hybrid DFT (HSE06) gives an N dangling bond (backed by two Si and one Ga) with O in place of the N near the interface of Si3N4 on the polar faces of GaN (1.3 Å into the amorphous Si3N4 from interface 1, the Ga face, (0001), of GaN against Si3N4) (remark: one site in one model; not checked against measurements) a passivation reaction energy (negative if exothermic) exchanging atoms with O2 molecules and N2 molecules (Fermi level at mid-gap of GaN) of -3.41 eV.